First-principles data

According to vdW-DF3-opt1, thallium at the aluminum position in AlV7 (space group R-3m) (1 out of 4) (remark: doubtful: it includes the strain energy of another functional's geometry) has a ΔE_sub of 1.63 eV.
At the r2SCAN+SOC level, cadmium at the scandium position (site 2 of 5) in ZrSc12Mg3 (space group P4/mmm) (1 out of 24) (remark: doubtful: it includes the strain energy of another functional's geometry) shows a ΔE_sub of -0.06 eV.